Calculated properties

* BaCu (R-3m): DFT-LDA near-Fermi-level density of states (DOS, window half-width ≈ 0.4 eV) 0.777 states/eV per atom
* tetragonal Ru2RhNi2Al5(110) surface (P4mm), 6.3 Å film: GGA-PBEsol E_vac − E_F 4.8 eV
* ZrMo2 Laves phase, neutral V_Zr center, 24-atom cell, Zr-rich: HSE (remark: doubtful: it includes the strain energy of another functional's geometry) formation enthalpy 6.5 eV
* Al5As2Sb3 (Cm), Sn substituting for Sb (site 2 of 2), 1 in 9: CAM-B3LYP (remark: doubtful: the cell isn't fully relaxed) calculated max. energy gap near E_F 1.318 eV, calculated highest occupied to lowest unoccupied eigenvalue gap 0.000 eV, net spin magnetisation per cell 0.500 μB, maximum local spin moment 0.102 μB
* ordered Hf0.75Ti0.25SSe, Nb_Hf center (site 2 of 3) in a sheet, 1 in 9: r²SCAN lattice constant a 3.645 Å, unit-cell edge length b 12.59 Å, vertical distance between the top and bottom atoms 3.320 Å, ⟨d_NN⟩ (dopant site, 6-fold coordination) 2.596 Å, change in the in-plane area per atom -1.112 %
* ordered BiSbS1.5Te1.5, Pb_Bi center in a sheet, 1 in 4: r²SCAN+rVV10 (remark: doubtful: it includes the strain energy of another functional's geometry) ΔE_sub -0.1 eV
* Fe3Ni7 (C2/m): PBEsol+DMFT largest long-lived d-shell local moment in the paramagnetic state 2.545 μB, highest instantaneous on-site magnetic moment of the d electrons 2.759 μB
* triclinic CaMg2Cu2 (P-1): r²SCAN calculated band-gap energy 0.0 eV